Calculated properties

| Formula | System | Theory | Remark | Result |
|---|---|---|---|---|
| free-standing (110) slab of monoclinic (P21/c) HfO₂ with 8 cation layers | ε∥ = -3% (biaxial), no surface passivation | r²SCAN+rVV10 | not checked against measurements | mean interplanar spacing of cation planes 1 and 2 over both film surfaces, indexed from each surface inwards 1.341 Å; mean interplanar spacing of cation planes 2 and 3 over both film surfaces, indexed from each surface inwards 2.240 Å; mean interplanar spacing of cation planes 3 and 4 over both film surfaces, indexed from each surface inwards 1.504 Å; mean interplanar spacing of cation planes 4 and 5 over both film surfaces, indexed from each surface inwards 2.145 Å |
| free-standing Al₂O₃(010) (θ parent phase, C2/m, thickness of 10 cation layers) | indexing cell: 11.8 × 2.9 × 5.6 Å, adsorbates: none | r²SCAN+rVV10 | not checked against measurements | mean interplanar spacing of cation planes 1 and 2 over both film surfaces, indexed from each surface inwards 1.454 Å; mean interplanar spacing of cation planes 2 and 3 over both film surfaces, indexed from each surface inwards 1.452 Å; mean interplanar spacing of cation planes 3 and 4 over both film surfaces, indexed from each surface inwards 1.460 Å; mean interplanar spacing of cation planes 4 and 5 over both film surfaces, indexed from each surface inwards 1.450 Å; mean interplanar spacing of cation planes 5 and 6 over both film surfaces, indexed from each surface inwards 1.455 Å |
| a free-standing (-111) film of 5 cation layers cut from monoclinic (P21/c) Hf0.5Zr0.5O2 | Hf and Zr in alternate planes, with 2 × (O replaced by 2 F) on each face per 44 Å² cell | r²SCAN+rVV10 | not checked against measurements | separation of cation layers 1 and 2 (layer 1 at the face with the higher vacuum level) 3.171 Å; separation of cation layers 2 and 3 (layer 1 at the face with the higher vacuum level) 3.161 Å; separation of cation layers 3 and 4 (layer 1 at the face with the higher vacuum level) 3.158 Å; separation of cation layers 4 and 5 (layer 1 at the face with the higher vacuum level) 3.155 Å |
| a free-standing (110) film of 5 cation layers cut from zinc blende (F-43m) ZnO | indexed on a 4.5 × 4.5 × 4.5 Å cell, bare | r²SCAN+rVV10 | not checked against measurements | mean interplanar spacing of cation planes 1 and 2 over both film surfaces, indexed from each surface inwards 1.343 Å; mean interplanar spacing of cation planes 2 and 3 over both film surfaces, indexed from each surface inwards 1.648 Å |
| free-standing (100) slab of monoclinic (P21/c) ZrO₂ with 6 cation layers | with 1 NH in place of 1 O per face in a 28 Å² surface unit cell | r²SCAN+rVV10 | not checked against measurements | mean interplanar spacing of cation planes 1 and 2 over both film surfaces, indexed from each surface inwards 2.143 Å; mean interplanar spacing of cation planes 2 and 3 over both film surfaces, indexed from each surface inwards 2.793 Å; mean interplanar spacing of cation planes 3 and 4 over both film surfaces, indexed from each surface inwards 2.256 Å |
| 4-cation-layer rutile (P42/mnm) TiO₂(110) slab in vacuum | adsorbate-free | r²SCAN+rVV10 | not checked against measurements | mean interplanar spacing of cation planes 1 and 2 over both film surfaces, indexed from each surface inwards 3.255 Å; mean interplanar spacing of cation planes 2 and 3 over both film surfaces, indexed from each surface inwards 3.357 Å |
| freestanding (0001)-oriented film of wurtzite GaN (P63mc, 6 cation layers thick) | adsorption of NH₂⁻ at the positive polar face and H⁺ at the opposite face, each at an areal density of 3 per 35 Å², 2×2 cell | r²SCAN+rVV10 | not checked against measurements | interlayer spacing between cation layers 1 and 2 (numbered from the positively polarized surface) 2.601 Å; interlayer spacing between cation layers 2 and 3 (numbered from the positively polarized surface) 2.593 Å; interlayer spacing between cation layers 3 and 4 (numbered from the positively polarized surface) 2.592 Å; interlayer spacing between cation layers 4 and 5 (numbered from the positively polarized surface) 2.592 Å; interlayer spacing between cation layers 5 and 6 (numbered from the positively polarized surface) 2.598 Å |